Computed values

| compound | space group | system | theory | remark | result |
|---|---|---|---|---|---|
| non-crystalline In–Ga–Zn oxide with [In]:[Ga]:[Zn] = 2:1:2 | - | Zn atom (neighbours O at 1.93, 1.97 and 2.01 Å; H at 1.62 Å; nearest metal Zn at 3.00 Å; 1.62 Å from the defect) at interstitial H (charge -1; as H on metal; nearest metals Zn at 1.6 Å, In at 2.1 Å, Zn at 2.5 Å, Ga at 2.5 Å and Zn at 3.2 Å) | LAK ΔSCF on r2SCAN geometries | not checked against measurements; a learned potential made the glass; usually not the lowest form at this charge; includes a lasting rearrangement of the glass; without the cell's charged background, about 0.2 eV higher per unit of positive charge | EB(Zn 2p) − ⟨EB(Zn 2p, defect-free film)⟩ -0.37 eV |
| dissociation step *CH2C(CH2)N → *CH2CN + *CH2 on the (111) facet of Cu | - | - | harmonic transition-state theory on rev-vdW-DF2 | this method missed its lab check on barriers | log10 of the forward rate constant in s⁻¹ at 200 °C 1.3; log10 of the forward rate constant in s⁻¹ at 300 °C 3.5; log10 of the forward rate constant in s⁻¹ at 400 °C 5.1; log10 of the reverse reaction rate per site in s⁻¹ at unit coverages and 300 °C 7.9 |
| a-InZnO (In:Zn = 1:1) | - | O atom (bonded to 1 In and 3 Zn; 2.61 Å from the defect) at an O vacancy holding one H (charge -1; as H on metal; the missing O was bonded to 4 In; nearest metals In at 1.9 Å, In at 2.1 Å, In at 2.3 Å, In at 2.6 Å and Zn at 3.1 Å) | r²SCAN | not checked against measurements; a learned potential made the glass; it may ionize in a larger cell; metals trap two of the electrons, and in HSE06 such forms are almost never as stable as charge +1; without the cell's charged background, about 0.2 eV higher per unit of positive charge; with the core hole its sign may differ | initial-state O 1s core-level shift (CLS) from the mean O binding energy in the defect-free film 0.02 eV; initial-state O 1s core-level shift (CLS) from the same atom's binding energy in the pristine structure -0.09 eV |
| a-InZnO (In:Zn = 1:2) | - | Zn atom (bonded to 4 O; 3.52 Å from the defect) at an O vacancy holding one H (charge +1; as H on metal; the missing O was bonded to 2 In and 2 Zn; nearest metals Zn at 2.0 Å, Zn at 2.1 Å, In at 2.1 Å, In at 2.4 Å and Zn at 3.4 Å) | HSE06 on r2SCAN geometries | such values missed their lab check; a learned potential made the glass | ⁶⁷Zn quadrupole coupling C_Q (eQV_zz/h) -17.2 MHz |
| 4H-SiC | P63mc | O on C's site next to a vacancy of Si, 4H polytype, charge 0, spin 1, on the hexagonal site of C and the quasi-cubic site of Si, about Cs symmetry, nucleus: Si with 4 C at 1.82 to 1.92 Å, 3.67 Å from the atom with the most spin | r2SCAN on HSE06 geometries | the isotropic part lacks core polarization | isotropic ²⁹Si hyperfine parameter A_iso 10.4 MHz; ²⁹Si dipolar hyperfine coupling T (A∥ = a_iso + 2T) 0.05 MHz |
| pair of neutral As and Ba atoms in vacuum | - | lowest electronic state found, the interaction energy over the bare nuclei's repulsion | scalar-relativistic r2SCAN | not checked against measurements | screening function at an interatomic distance of 1.3 Å 0.00333; screening function at an interatomic distance of 1.4 Å 0.00242; screening function at an interatomic distance of 1.5 Å 0.00173; screening function at an interatomic distance of 1.6 Å 0.00122; screening function at an interatomic distance of 1.8 Å 0.000550; screening function at an interatomic distance of 2 Å 0.000163 |
| surface reaction cyclo[C(C(CH)(CH3))CHCHC(CH2)CHCH](a) → cyclo[C(C(C)(CH3))CHCHC(CH2)CHCH](a) + H(a) on the Ru(0001) facet | - | - | harmonic transition-state theory on r2SCAN+rVV10//rev-vdW-DF2 | the same calculation in rev-vdW-DF2 missed its lab check on barriers | log10 of the forward rate constant in s⁻¹ at 200 °C 10.9; log10 of the forward rate constant in s⁻¹ at 300 °C 11.3; log10 of the forward rate constant in s⁻¹ at 400 °C 11.6; log10 of the reverse reaction rate per site in s⁻¹ at unit coverages and 300 °C 7.5 |
| self-trapped-hole peroxide state (q = +2) in a-In-Ga-Zn-O with In:Ga:Zn = 3:1:2 | - | on atoms within a few Å of an O site at the top of the valence band, originally bonded to Zn at 1.95 Å, Zn at 2.00 Å, In at 2.08 Å, Zn at 2.39 Å | HSE | a learned potential made the glass; not checked against measurements, and a related check on crystals missed; a single hole may be bound too weakly; one site in one model | effective correlation energy U_eff -1.54 eV |
| c-CCCHCHCHCH/Ir(211) | - | - | r2SCAN+rVV10//rev-vdW-DF2 | the same calculation in rev-vdW-DF2 missed its lab check | formation energy referenced to gas-phase CH4 and H2 5.93 eV |
| periclase (MgO) | - | Ag-on-Mg substitution, in its lowest form at each charge | r²SCAN | not checked against measurements | isotropic elastic dipole in charge state -1 with the Fermi level at the VBM (positive for lattice expansion) 12.4 eV |
| Ir-substituting S at the [001] symmetric tilt Σ5 (310) grain boundary in CsCl-type IrAl | - | substituting on the most compressed Ir site, one solute atom per 0.85 nm² | r²SCAN | not checked against measurements | E_seg relative to a substitutional site in bulk IrAl (negative if bound) -0.94 eV |
| gas-phase dissociative ionization e⁻ + InMe(dmp) → InMe⁺ + dmp + 2 e⁻ | - | dmp: 3-dimethylaminopropyl | ωB97M-V//ωB97X-D3(BJ) | not checked against measurements | thermodynamic energy threshold E_thr at 0 K 8.95 eV |
| a-InGaO (In:Ga = 1:1) | - | O atom (bonded to 3 In and 1 Ga; 3.39 Å from the defect) at interstitial H (charge -1; as a hydroxyl; nearest metals Ga at 2.5 Å, In at 2.6 Å, Ga at 2.8 Å, In at 3.2 Å and In at 3.3 Å) | r²SCAN | not checked against measurements; a learned potential made the glass; metals trap two of the electrons, and in HSE06 such forms are almost never as stable as charge +1; without the cell's charged background, about 0.2 eV higher per unit of positive charge; with the core hole its sign may differ | initial-state O 1s core-level shift (CLS) from the mean O binding energy in the defect-free film -0.08 eV; initial-state O 1s core-level shift (CLS) from the same atom's binding energy in the pristine structure -0.18 eV |
| monoclinic O2Zr | - | Rh-on-Zr substitution, net spin 1 μB at charge 0 and 0 μB at charge -1 | DD-r2SCAN | - | trap level Et − Ev (0/−1) 2.15 eV; trap depth Ec − Et (0/−1) 3.86 eV |
| the gas-phase reaction Zn(acac)2(NH3) → Zn(acac)2 + NH3 | - | acac: acetylacetonato | a collision-limit estimate on ωB97M-V//PBE0-D3(BJ) | not checked against measurements; at the collision or kT/h limit | log₁₀ of the upper-bound high-pressure-limit rate coefficient in s⁻¹ at 400 °C 13.1 |
| wurtzite AlN alloyed with Ca and Hf at 8.33% and 8.33% of the cation sites, respectively | - | (0001) film at +2% biaxial strain, one quasi-random Al40Ca4Hf4N48 cell, single domain | r2SCAN+rVV10 | not checked against measurements | e33 piezoelectric coefficient 2.24 C/m2; e31 piezoelectric coefficient -0.55 C/m2; e15 piezoelectric coefficient -0.20 C/m2; e31,f -1.59 C/m2 |
| bare TiN(100) surface | - | Hf atom (bonded to 4 N, and to N of the surface) of intact adsorbed Hf(NMe2)4, coverage 0.86 per nm² | r2SCAN+rVV10 | - | smallest bond length d(Hf–N) 2.10 Å; longest Hf–N bond 2.20 Å; Hf–N bond length to the surface 2.29 Å; height relative to the topmost heavy atom of the surface before adsorption 2.4 Å |
| non-crystalline In–Ga–Zn oxide with [In]:[Ga]:[Zn] = 10:1:1 | - | In atom (bonded to 5 O; 3.31 Å from the defect) at interstitial H (charge -1; as H on metal; nearest metals In at 1.9 Å, In at 2.2 Å, In at 2.6 Å, In at 3.2 Å and In at 3.3 Å) | HSE06 on r2SCAN geometries | such values missed their lab check, which had only other elements; a learned potential made the glass; usually not the lowest form at this charge | ¹¹⁵In nuclear quadrupole coupling constant (C_Q) -288 MHz |
| ferroelectric orthorhombic HfO2 | - | O vacancy defect next to an O vacancy defect, charge -1, spin 1/2, on the O site with 4 Hf at a mean 2.18 Å and the O site with 4 Hf at a mean 2.18 Å, about C1 symmetry | r2SCAN on HSE06 geometries | this charge is never the stable one; the electron may be partly the host's own | total hafnium spin population 0.71 electrons; total oxygen spin population 0.28 electrons |
| non-crystalline La2O3 | - | reaction La-O + HF → La-F + H-O of one molecule with one La-O bond, at one 2.46 Å bond picked as typical, with the attacked La bonded to 7 O, and the leaving O to 4 La at angles of 104°, 106° and 135° to the bond, before the molecule comes | r2SCAN+rVV10 | a learned potential made the glass | Bader charge on the attacked La atom 2.08 e; leaving O Bader charge -1.40 e |
| a-SiO2 slab with 4.1 surface OH per nm² | - | reaction O-H* + Si(NCO)4 → O-Si(NCO)3* + HNCO, 1.45 nm² cell, gas at 10 Pa | transition-state theory on optB88-vdW//r2SCAN+rVV10 | r2SCAN+rVV10 missed its lab check on sticking probabilities; one patch of a glass that a learned potential made; the slab has a lower form | log10 of the back-reaction rate constant in s⁻¹ at 250 °C 0.0; log10 of the reaction probability per surface collision at 250 °C -9.1 |
| Al(CH3CH(CH2)CH3)Br adsorbed on Al-terminated γ-TiAl(110) | - | - | r2SCAN+rVV10//rev-vdW-DF2 | the same calculation in rev-vdW-DF2 missed its lab check; the slab's lower magnetic state isn't used | formation energy referenced to solid Al and gas-phase HBr, CH4 and H2 0.18 eV |
| aqueous cleavage of the Si-Cl bond of Si(OSiH3)2(OH)-Cl (a cluster model of SiO2 with leftover Cl) by acid hydrolysis with H3O⁺ | - | 3 further explicit waters, etchant at 1 mol/L, associative path | ωB97M-V/C-PCM//B3LYP-D4 | this method missed its lab check; probably too high, as the hydronium must stay beside the bond | Gibbs energy of activation at 25 °C taken as the largest increase from the reactants or any preceding minimum 78.8 kJ/mol; common logarithm of the transition-state theory (TST) rate per bond per second in 1 molar etchant at 25 °C -1.0 |
| non-crystalline In–Ga–Zn oxide with [In]:[Ga]:[Zn] = 2:2:1 | - | O atom (bonded to 2 Ga and 1 Zn at 1.82 to 1.97 Å), defect-free, quenched sample 6 | LAK on r2SCAN geometries | such values missed their lab check; a learned potential made the glass | nuclear quadrupole coupling constant C_Q of ¹⁷O 4.58 MHz |
| Ni(PF3)4 surface species on NiSi(010) with Ni and Si in the outermost layer (axis lengths b < a < c) | - | - | RPBE//rev-vdW-DF2 | the same calculation in rev-vdW-DF2 missed its lab check; the surface itself rearranges | adsorption energy ΔE_ads (exothermic negative) -0.09 eV; formation energy referenced to solid Ni and gas-phase HF, PH3 and H2 -5.61 eV |
| polar orthorhombic (Pca21) HfO2 with Ti on 12.5% of the cation sites | - | (111) film at +2% biaxial strain, one quasi-random Hf28Ti4O64 cell | LDA | not checked against measurements | mean static relative permittivity at constant strain 30.0; static dielectric constant perpendicular to the film plane at constant strain 26.0; one third of the trace of the optical dielectric tensor 5.45; εa at fixed strain (static, long axis) 24.1; clamped static relative permittivity along b 33.3; εcc(0) at fixed strain, c being the polar axis 32.7 |
| N substituting for one Mo atom at a depth of 4.6 Å in Si-terminated hexagonal MoSi2(10-11) | - | N relaxes off the site | RPBE on rescaled rev-vdW-DF2 geometries | the same calculation in rev-vdW-DF2 missed its lab check on pure metals | N-on-Mo defect formation energy E_f (chemical potentials: gas-phase NH3 − 3/2 H2 for N, elemental solid for Mo) 4.80 eV |
| otherwise clean Si0.25Ge0.75(001)-2×1 | - | reaction Cl* + H* → HCl(g) (recombinative desorption) at the two atoms of one dimer (Si-Cl and Si-H), 2.51 nm² cell | r2SCAN+rVV10 | not checked against measurements; one random arrangement of the alloy | energy of reaction to the separated products 2.88 eV |
| first transition state in the aqueous cleavage of the Si-Si bond of SiH2(OH)-SiH(SiH3)2 (a cluster model of silicon) by HF2⁻ | - | 3 further explicit waters, etchant at 1 mol/L, associative path; at this point: Si-F forms | ωB97M-V/SMD//B3LYP-D4 | - | bond order (Wiberg) of the Si–Si linkage to the departing fragment 0.95; q_IAO(central Si) 0.90 e; IAO atomic charge on the departing Si atom -0.01 e; Wiberg bond index of the forming Si–F bond 0.12 |
| hafnon (HfO4Si) | - | O vacancy defect next to a N-on-O substitution, charge 0, spin 1/2, about Cs symmetry, nucleus: O with 1 Si at 1.63 Å and 2 Hf at 2.14 to 2.22 Å, 3.5 Å from the atom with the most spin, mean of 2 alike | PBEsol on HSE06 geometries | this charge is never the stable one | ¹⁷O isotropic hyperfine coupling constant -6.38 MHz; ¹⁷O anisotropic HFCC A_aniso (A∥ = A_iso + 2A_aniso) -2.65 MHz; ¹⁷O quadrupolar coupling constant CQ -2.34 MHz; N↑ − N↓ in the atom's Voronoi cell 0.032 electrons |
| untwisted double-layer WS2 with staggered AbA BcB stacking order | - | under a vertical pressure of 2 GPa, sites lettered from the bottom, anions in capitals | optB86b-vdW | not checked against measurements; sensitive to the choice of valence shells | spacing of the atomic planes bounding the van der Waals gap 2.866 Å |
| Al7InN8 | Cm | Ir-on-Al substitution, an ordered alloy, on the 4b site with 4 N neighbours at a mean 1.90 Å | HSE | - | r_min(Ir–N), charge state q = +2 1.91 Å; off-center displacement of Ir (charge state +2) 0.14 Å; r_min(Ir–N), charge state q = +1 1.98 Å; off-center displacement of Ir (charge state +1) 0.10 Å; r_min(Ir–N), charge state q = 0 2.02 Å; off-center displacement of Ir (charge state 0) 0.08 Å |